DFT results

1. AuNi2 (space group Immm): r2SCAN+rVV10 magnetic moment 0.43 μB/atom
2. HfVO$_{4}$ (space group Cmmm, no. 65), +1.6% uniaxial strain along [100]: SevenNet-0 (machine-learned potential) energy relative to the unstrained structure 2.732 meV/atom, longitudinal stress in uniaxial tension (+) or compression (−) 4.580 GPa
3. MgCdCr3O8 (space group P63mc): PBE+U unit-cell parameter a 5.917 Å, unit cell dimension c 10.03 Å
4. Sc$_{5}$InN$_{6}$ (space group P2/m, no. 10), -1% uniaxial strain along [010]: DFT (r2SCAN) lowest zone-centre optic mode frequency (negative when imaginary) 131.4 cm-1
5. CuMnSb (space group I$\bar{4}$m2, no. 119): DFT (PBE) (remark: doubtful: the average over energy may be far from the value at the Fermi level itself, and can even change the other way) density of states within about 0.4 eV of the Fermi energy 0.368 states/eV per atom
6. Sc$_{2}$BiAlO$_{6}$ (space group R3, no. 146): MACE-MPA-0 (machine-learned potential) cell volume per atom 12.3 Å^3/atom
7. La$_{2}$Ag$_{4}$ZnPb (space group R$\bar{3}$m, no. 166): PET-OMAD-S (machine-learned potential) cell volume per atom 22.6 Å^3/atom
8. Mg2SeTe (space group Pmn21): PBEsol+D3 θ$_{D}$^el 200.3 K
9. ordered Hg$_{0.5}$Zn$_{0.5}$Se (space group P6$_{3}$mc, no. 186): DFT (r2SCAN) elastic tensor component C$_{33}$ 102.9 GPa, elastic tensor component C$_{44}$ 17.63 GPa, ν$_{H}$ 0.343, polycrystalline longitudinal elastic wave velocity v$_{l}$ 3.474 km s⁻¹, polycrystalline transverse sound velocity 1.699 km s⁻¹, θ$_{D}$^el 191.9 K
10. ordered ZnSe$_{0.875}$Te$_{0.125}$ (space group R3m, no. 160): DFT-LDA (remark: doubtful: it includes the strain energy of another functional's geometry) formation energy from the elements -0.51 eV per atom
11. wurtzite gallium arsenide: GFN1-xTB (tight binding) elastic tensor component C$_{44}$ 22.58 GPa, ν$_{H}$ 0.274, empirical Vickers hardness estimate 4.365 GPa, polycrystalline longitudinal elastic wave velocity v$_{l}$ 4.316 km s⁻¹, polycrystalline transverse sound velocity 2.408 km s⁻¹, θ$_{D}$^el 276.4 K [experimental value: GaAs (F-43m): Poisson's ratio 0.24, microindentation hardness 721 kgf/mm², longitudinal speed of sound 5.15 km/s (acoustic velocity for backward Brillouin scattering), transverse speed of sound 3.35 km/s (300 K), Debye temperature 362 K (273.2 K, calorimetric)]
12. RhCo2 (space group P-3m1): PW91 density of states within about 0.2 eV of the Fermi energy 1.263 states/eV per atom, average v$_{F}$ 3.144 10⁵ m/s, spin polarization near the Fermi level -42.81 %, highest spin magnetic moment among all atomic sites 1.845 Bohr magnetons